{"compound": "tetragonal WSi₂(110)/rhombohedral BaTiO₃(11-20) junction", "method": "r²SCAN+rVV10", "remark": "this method failed a lab check: work of separation", "work of separation [J/m²]": 1.53}
{"compound": "I4/mmm NbPd3(001) on I4/mcm Mo2B(001)", "method": "r²SCAN+rVV10", "work of separation [J/m²]": 5.35, "shortest distance across [Å]": 2.06, "contact potential [eV]": -0.259}
{"compound": "hexagonal ZrB₂(11-20)/ferroelectric orthorhombic ZrO₂(100) junction", "method": "r²SCAN+rVV10", "remark": "this method failed a lab check: work of separation", "work of separation [J/m²]": 2.39}
{"compound": "P63/mmc Re(0001) on I4/mmm Ca4Bi2O(001)", "method": "r²SCAN+rVV10", "remark": "this method failed a lab check: work of separation", "work of separation [J/m²]": 1.69}
{"compound": "Pm-3m CuAu3(111) on C2/m TaSb2(10-1)", "method": "r²SCAN+rVV10", "work of separation [J/m²]": 1.33, "shortest distance across [Å]": 2.57, "contact potential [eV]": 0.419}
{"compound": "tetragonal HfO₂(100)/cubic SnTe(110) junction", "method": "r²SCAN+rVV10", "work of separation [J/m²]": 0.842, "shortest distance across [Å]": 2.09, "interface dipole [eV]": -1.35}
{"compound": "fcc Ni(110)/tetragonal CrO₂(110) junction, lattice match 2", "method": "r²SCAN+rVV10", "work of separation [J/m²]": 2.75, "shortest distance across [Å]": 1.85, "contact potential [eV]": -1.73}
{"compound": "trigonal MgCl₂(0001)/orthorhombic FeP₂(010) junction", "method": "r²SCAN+rVV10", "work of separation [J/m²]": 0.207, "shortest distance across [Å]": 3.49, "interface dipole [eV]": -0.0993}
{"compound": "tetragonal V₃B₂(110)/α-W(111) junction", "method": "r²SCAN+rVV10", "work of separation [J/m²]": 5.09, "shortest distance across [Å]": 1.93, "contact potential [eV]": 1.03}
{"compound": "cubic ScS(100)/tetragonal ThOTe(001) junction", "method": "r²SCAN+rVV10", "remark": "this method failed a lab check: work of separation", "work of separation [J/m²]": 0.559}
{"compound": "P6/mmm SrAg5(0001) on R-3 MgPSe3(0001)", "method": "r²SCAN+rVV10", "remark": "this method failed a lab check: work of separation", "work of separation [J/m²]": 0.719}
{"compound": "fcc Cu(100)/hexagonal BeO(10-10) junction", "method": "r²SCAN+rVV10", "remark": "this method failed a lab check: work of separation", "work of separation [J/m²]": 0.881}
{"compound": "L21 Co₂FeGa(110)/orthorhombic RuB₂(110) junction", "method": "r²SCAN+rVV10", "work of separation [J/m²]": 4.18, "shortest distance across [Å]": 2.12, "contact potential [eV]": -0.685}
{"compound": "Fm-3m Ag(100) on P4mm BaTiO3(100)", "method": "r²SCAN+rVV10", "remark": "this method failed a lab check: work of separation", "work of separation [J/m²]": 1.14}
{"compound": "cubic VN(100)/tetragonal BaWO₄(001) junction", "method": "r²SCAN+rVV10", "remark": "this method failed a lab check: work of separation", "work of separation [J/m²]": 0.647}
{"compound": "I4/mcm Ta2B(101) on Fm-3m VH2(111)", "method": "r²SCAN+rVV10", "work of separation [J/m²]": 3.39, "shortest distance across [Å]": 1.88, "contact potential [eV]": -0.862}